First-principles data

gas-phase reaction Ti(C5Me5)Et3 → Ti(C5Me5)Et2 + Et
functional: ωB97M(2)//PBE0-D3(BJ)
bond strength as the dissociation enthalpy at T = 298 K: 217.6 kJ mol⁻¹

isolated slab of 12 cation layers cleaved from bulk rutile TiO2 (P42/mnm) along the (001) plane, bare
functional: r²SCAN+rVV10
remark: this method missed its lab check
cation interlayer relaxation Δd_1,2 vs. bulk (counted from the surface inward, top and bottom averaged): -44.0 %
cation interlayer relaxation Δd_2,3 vs. bulk (counted from the surface inward, top and bottom averaged): 38.3 %
cation interlayer relaxation Δd_3,4 vs. bulk (counted from the surface inward, top and bottom averaged): -26.9 %
cation interlayer relaxation Δd_4,5 vs. bulk (counted from the surface inward, top and bottom averaged): 24.8 %
cation interlayer relaxation Δd_5,6 vs. bulk (counted from the surface inward, top and bottom averaged): -20.8 %
cation interlayer relaxation Δd_6,7 vs. bulk (counted from the surface inward, top and bottom averaged): 21.4 %

H at an interstitial site near the interface between HfO2/SiO2 and strained Si0.75Ge0.25(001) (in-plane lattice parameter of Si), 1.6 Å into the amorphous SiO2 from interface 1, the upper (001) face of Si0.75Ge0.25 against SiO2, bonded to 1 O at charge +1, bonded to 1 Si at charge -1, Fermi level at the VBM of Si0.75Ge0.25, against H2 molecules
functional: HSE06
remark: one site in one model; a lower state of another sort isn't counted; its depth differs with its charge; not checked against measurements
E^f (q = +1): 1.22 eV

gaseous CH3C(CH3)C(CH3)CH3
functional: PBE0-D3(BJ)
molecular dipole moment: 0.00 D
highest occupied molecular orbital (HOMO) level: -6.35 eV
calculated frontier orbital energy gap: 6.18 eV
zero-point vibrational energy: 429.6 kJ mol⁻¹
standard molar entropy S°_m(298 K): 357 J/(mol K)

CH2CNH on Si-terminated CoSi2(111)
functional: optB88-vdW//rev-vdW-DF2
remark: the same calculation in rev-vdW-DF2 missed its lab check on binding energies
Gibbs free energy change on adsorption (harmonic) at 200 °C and 10 Pa: -0.66 eV
Gibbs free energy change on adsorption (harmonic) at 300 °C and 10 Pa: -0.37 eV
Gibbs free energy change on adsorption (harmonic) at 400 °C and 10 Pa: -0.09 eV

ZrO2 (P42/nmc), Cu on Zr's site
functional: r²SCAN
remark: this charge state isn't settled
Bader charge on Cu for defect charge state q = +7: 1.37 e
Bader charge on Cu for defect charge state q = +6: 1.38 e
Bader charge on Cu for defect charge state q = -1: 1.45 e
Bader charge on Cu for defect charge state q = -2: 1.24 e
Bader charge on Cu for defect charge state q = -3: 0.81 e

NiSi2 (nickel disilicide), A-type step on the (111) surface, fluorite structure, unreconstructed, terrace ending in a whole Si-Ni-Si layer, one layer high, from the vicinal (335) surface with terraces 12.1 Å wide, second lowest-energy edge termination in PBEsol at midway chemical potentials, whose least coordinated atom is Si with 5 neighbours, with 1 more Si atom per period than the crystal and its terraces would have
functional: RPBE on rescaled PBEsol geometries
remark: rough, as it depends on the slab's thickness; such dipoles came out smaller than the few measured ones
step-edge dipole p_step per unit cell along the step (positive if the work function drops): -0.089 D

gas-phase dissociative electron attachment e⁻ + BMe2F → BMeF⁻ + CH3
functional: ωB97M-V//ωB97X-D3(BJ)
remark: not checked against measurements
thermodynamic energy threshold E_thr at 0 K: 4.19 eV

BaRhIn2 (Cmcm), r2SCAN structure, axes a < c < b
functional: PBEsol
Fermi velocity averaged over the Fermi surface: 5.69 ×10⁵ m/s

beta-trisilicon tetranitride, Si_i defect, charge +2, C1 symmetry, atom: the defect's Si, with 4 N as neighbours
functional: PBEsol at r²SCAN's lattice
highest local vibrational mode (LVM) frequency with only this atom allowed to move: 271 cm⁻¹

surface reaction Al(CH3)3(ads) + RhF6(ads) → Al(CH3)3F(ads) + RhF5(ads) on Al/Rh-terminated RhAl(110)
functional: rev-vdW-DF2
remark: this method missed its lab check; a lower minimum lies just before the saddle; further bonds break past the saddle; the top lies below the separated reactants or products
Ea relative to separately adsorbed reactants: -1.23 eV

reaction Ti(N(CH3)2)2* → Ti(N(CH3)2)* + N(CH3)2* on Si-terminated C49-TiSi2(021) (axes a < c < b)
functional: harmonic transition-state theory on rev-vdW-DF2
remark: this method missed its lab check on barriers
lg(k_fwd/s⁻¹) at 200 °C: 9.6
lg(k_fwd/s⁻¹) at 300 °C: 10.2
lg(k_fwd/s⁻¹) at 400 °C: 10.7
log10 of the reverse rate coefficient in s⁻¹ per surface site at 300 °C, for unit coverages of the reacting species: 7.4

aqueous species C7H6O3, singlet, protonated at carboxyl O and phenolic O; ligand, in any protonation state: salicylate
functional: ωB97M-V/SMD//B3LYP-D4 with 12 explicit outer waters
mean total intrinsic atomic orbital (IAO) charge of the outer-shell waters: -0.01 e

gas-phase reaction Al(N(CH3)2)F2 → Al(N(CH3)2)F + F
functional: rev-vdW-DF2//PBE0-D3(BJ)
remark: not checked against measurements
reaction enthalpy at 298 K: 655.0 kJ mol⁻¹

amorphous In-Ga-Zn-O (In:Ga:Zn = 1:1:2), H atom (neighbours Zn at 1.68 Å (which has 4 O), Ga at 1.70 Å (4 O); nearest O at 2.47 and 2.51 Å) at interstitial H (charge -1; as H on metal; nearest metals Zn at 1.7 Å, Ga at 1.7 Å, Zn at 2.9 Å, Zn at 3.0 Å and In at 3.3 Å)
functional: LAK on r²SCAN geometries
remark: such values missed their lab check, which had only other elements; a learned potential made the glass; usually not the lowest form at this charge; includes a lasting rearrangement of the glass
C_Q(²H): 0.049 MHz
quadrupole asymmetry parameter η: 0.85

a single Mo adatom at a B step (with a triangular microfacet) of Cu(111)
functional: r²SCAN+rVV10
remark: this method missed its lab check on barriers; the adatom is metastable, as it's lower once it enters or rearranges the surface
Ed on the upper terrace (hop mechanism): 0.014 eV
energy barrier for hops parallel to the step, at its lower edge: 0.210 eV
step-descent barrier by hopping, from the upper step edge: 0.580 eV
Ehrlich–Schwoebel barrier for hopping (step-descent saddle energy minus terrace saddle energy): 0.588 eV
step-descent barrier by exchange, from the upper step edge: 0.169 eV
saddle-point energy for step descent by exchange relative to the terrace-diffusion saddle point: 0.178 eV

clean InP(001)-2×4 with mixed dimers, reaction Ga(C2H5)3(g) → Ga(C2H5)2* + C2H5* (dissociative adsorption; Ga(C2H5)2 goes to the P atom and C2H5 to the In atom) at the two atoms of one dimer (bare In and bare P), 2.77 nm² cell
functional: transition-state theory on r²SCAN+rVV10
remark: this method missed its lab check on barriers; a lower path may exist
log10 of the rate constant in s⁻¹ from the adsorbed state at 400 °C: 9.2
log10 of the rate constant in s⁻¹ from the adsorbed state at 550 °C: 9.9
log10 of the rate constant in s⁻¹ from the adsorbed state at 700 °C: 10.4

gaseous NbF4(PH3), name: tetrafluoro(phosphine)niobium
functional: ωB97M-V//ωB97X-D3(BJ)
remark: not checked against measurements; a ground state's spin is unsure
EA_ad: 1.24 eV

aqueous cleavage of the Si-O bond of Si(OCH3)2(CH=CH2)-OCH3 by OH⁻, 3 further explicit waters, etchant at 1 mol/L, associative path
functional: PBE0-D3(BJ)/SMD//B3LYP-D4
remark: this method missed its lab check
ΔG‡ at 25 °C (maximum rise in G from the reactants or any prior minimum): 75.6 kJ mol⁻¹
log10(k_Eyring/s⁻¹) per bond at 25 °C with 1 mol/L etchant: -0.5

amorphous In-Ga-Zn oxide (In:Ga:Zn = 1:1:4), 12 O atoms (those within 4 Å of the defect) at interstitial H (charge -1; as H on metal; nearest metals Zn at 1.7 Å, In at 1.8 Å, Zn at 2.6 Å, Ga at 3.2 Å and Zn at 3.2 Å)
functional: r²SCAN
remark: not checked against measurements; a learned potential made the glass; usually not the lowest form at this charge; without the cell's charged background, about 0.2 eV higher per unit of positive charge
mean O 1s ΔBE (initial state, same atoms, defective minus defect-free): -0.10 eV

vacancy-compensated Sr-doped Pca2₁ Hf0.5Zr0.5O2, Sr on 6.25% of cation sites and vacancies on 3.12% of O sites, (111) film at +2% biaxial strain, one quasi-random Hf15Zr15Sr2O62 cell
functional: r²SCAN+rVV10
mass density: 7.792 g/cm^3
effective infrared-active mode frequency: 261 cm⁻¹

otherwise H-passivated (110) surface of Si, band of the Si-H stretch of SiH bonded to Si (one mode per cell) at the reacting site after the step Si2H5* → SiH* + SiH4(g) (at two bonded surface atoms (Si-Si2H5 and Si-H)), 1.3 nm² cell
functional: rev-vdW-DF2
remark: the product may have lower forms
harm. freq.: 2012 cm⁻¹

an extra Bi atom in amorphous Si3N4, charge +1, Fermi level at mid-gap, mean over cells' lowest sites
functional: r²SCAN
remark: not checked against measurements; a learned potential made the glass; the guest binds to a flaw of the glass in some cells
E_sol (ref. bulk Bi): 3.67 eV
E_sol (ref. free Bi atom): 1.39 eV

amorphous SiO2 surface with a coverage of 4.1 OH/nm², etch step (*O)3SiF + HF(g) + iPrOH(g) → (*O)2SiF2 + *OH + CH3(CH(CH3)(OH))(g) (HF breaking the Si-O back bond, with iPrOH as the proton's relay), at the Si that starts bonded to F at 1.58, O at 1.60, O at 1.61 and O at 1.63 Å, whose 1.61 Å bond breaks, 1.45 nm² cell
functional: HSE06-D3(BJ)//r²SCAN+rVV10 with a CCSD(T) cluster correction
remark: r2SCAN+rVV10 missed its lab check on barriers; one patch of a glass that a learned potential made; one site of one small amorphous model; the reference surface relaxed to a lower form; the surface is metastable, as it has a lower form
Ea (from the adsorbed state): 0.99 eV
ETS (relative to separated reactants): -0.18 eV
Ea,rev (from adsorbed products): 1.80 eV

amorphous In-Ga-Zn-O (In:Ga:Zn = 10:1:1), O atom (neighbours In at 2.15 Å (which has 6 O), In at 2.22 Å (6 O), In at 2.26 Å (6 O), In at 2.34 Å (5 O); 3.87 Å from the defect) at an O vacancy (charge +2; the missing O was bonded to 3 In and 1 Zn; nearest metals In at 2.5 Å, In at 2.5 Å, In at 2.6 Å, Zn at 2.7 Å and In at 3.3 Å)
functional: HSE06 ΔSCF on r²SCAN geometries
remark: not checked against measurements; a learned potential made the glass; without the cell's charged background, about 0.2 eV higher per unit of positive charge
O 1s binding energy relative to the average for oxygen in the defect-free film: -0.01 eV

CsCl-type RuAl(110) / 4 atomic planes of Mo2N (fcc metal with ordered N in half of its octahedral holes)(001) / CsCl-type RuAl(110) junction, listed from the bottom up, matched at 7:5:7 surface cells, strained by up to 1.2%, each crystal's close-packed rows turned from the last one's by 9° then 9°
functional: PBEsol
remark: the same calculation in r2SCAN missed its lab check; an idealized interface
work of adhesion of the top RuAl on Mo2N: 3.43 J/m^2

gas-phase reaction Al(MeCp)Cl2 → AlHCl2 + cyclo[C(CH2)CHCHCHCH]
functional: r²SCAN-D4//PBE0-D3(BJ)
remark: the same calculation in ωB97M-V missed its lab check on main-group barriers; the saddle lies below the separated products; a bond opens before this saddle, over an unknown barrier
enthalpy barrier at 298 K for one step: 193.2 kJ mol⁻¹

gaseous TiCl2(OMe)2, name: dichlorodimethoxotitanium
functional: ωB97M-V without VV10//ωB97X-D3(BJ)
dipole moment μ: 4.35 D

H_i near the Si3N4/GaN interface, both polar faces of GaN, 2.5 Å into the amorphous Si3N4 from interface 2, the N face, (000-1), of GaN against Si3N4, bonded to 1 N at charge +1, bonded to 1 Si at charge -1
functional: TASK
remark: one site in one model; shallow levels aren't counted; its depth differs with its charge
thermodynamically stable charge state for EF at the GaN valence band maximum: 1 e
lowest-energy charge state with the Fermi level at the GaN CBM: -1 e

InGaZnO4 quenched into the amorphous state at 3 K ps⁻¹, Ga atom (bonded to 5 O; 2.92 Å from the defect) at an O vacancy holding one H (charge -1; as H on metal; the missing O was bonded to 3 In; nearest metals In at 1.6 Å, In at 2.1 Å, In at 2.2 Å, Ga at 2.9 Å and Ga at 3.5 Å)
functional: LAK on r²SCAN geometries
remark: such values missed their lab check; a learned potential made the glass; metals trap two of the electrons, and in HSE06 such forms are almost never as stable as charge +1
⁷¹Ga C_Q: -15.2 MHz

amorphous In-Zn oxide (In:Zn = 2:1), O atom (bonded to 3 In and 1 Zn; 2.73 Å from the defect) at an O vacancy holding one H (charge +1; as H on metal; the missing O was bonded to 3 In and 1 Zn; nearest metals Zn at 1.8 Å, In at 2.1 Å, In at 2.3 Å, In at 2.6 Å and In at 3.4 Å)
functional: LAK on r²SCAN geometries
remark: such values missed their lab check; a learned potential made the glass
¹⁷O NMR quadrupolar coupling parameter C_Q: -1.49 MHz

bare α-Al2O3(0001), ordered monolayer of the amine C12H27N (R-NH2 → RNH2*, R = dodecyl), 5.11 molecules per nm², 1 per cell
functional: rev-vdW-DF2
remark: this kind of calculation missed its lab check; such changes were mostly too negative
coating-induced vacuum level shift without band bending: -3.68 eV